First-principles data

DFT-r2SCAN run on Ni2WC8N8 [I4/mcm, #140] finished: bulk elastic modulus = 37 GPa
r2SCAN+rVV10 run on NaC3 [P-3m1] finished: bulk elastic modulus = 76 GPa
r2SCAN+rVV10 run on Rb3Ge2Br7(100) surface [P21/c, #14], terminated at a different atomic plane finished: surface energy γ = 0.21 J/m2
DFT-r2SCAN run on Al3Si9O3N13 [P63/m, #176] finished: modulus of rigidity (G) = 105 GPa, Young's modulus E = 272 GPa
r2SCAN+U run on FeOBr [Pmmn, #59] finished: V/N = 18.8 A^3/atom
DFT-r2SCAN run on BiSr2BaF4 [P4mm, #99] finished: magnetic moment per atom = 0.00 μB per atom
r2SCAN+rVV10 run on Be2MgS3 [R3m, #160] finished: modulus of rigidity (G) = 25 GPa, Young's modulus E = 69 GPa
DFT-HSE06 run on W4SiTe8 [F-43m, #216] finished: computed VBM–CBM gap = 0.00 eV
DFT-r2SCAN run on V2SiAs [P-6m2, #187] finished: theoretical density = 5.62 g/cm³, E_compound − E_competing phases = 206 meV per atom, atomisation energy per atom = 4.62 eV atom⁻¹, density of states at the Fermi level = 0.51 per eV per atom
DFT-r2SCAN run on Zr2Y2O7 pyrochlore finished: theoretical density = 5.43 g/cm³, E_compound − E_competing phases = 55 meV per atom, atomisation energy per atom = 7.37 eV atom⁻¹
r2SCAN, Reuss's bound at 300 K run on ordered Na0.2Li0.8F [R-3m, #166] finished: r2SCAN Reuss-averaged bulk modulus at 300 K = 60.1 GPa
r2SCAN+rVV10 run on BiGaNaSb3 [Pnma, #62] finished: bulk elastic modulus = 27 GPa
r2SCAN, at 300 K with vibrations run on NiLaAsO6 [P-6c2, #188] finished: r2SCAN volume at 300 K including vibrational effects = 12.06 A^3/atom
DFT-r2SCAN run on RbBiInCl6 [F-43m] finished: magnetic moment per atom = 0.00 μB per atom
DFT-r2SCAN run on Ca2P [R-3m, #166] finished: energy width of the hyperbolic regime = 0.00 eV, C* = 18, color coordinate L* = 53, a* = 1, b* = -18, lowest of the three principal plasma energies = 1.92 eV
DFT-r2SCAN run on Pd3GeO8 [R-3m, #166] finished: bulk elastic modulus = 104 GPa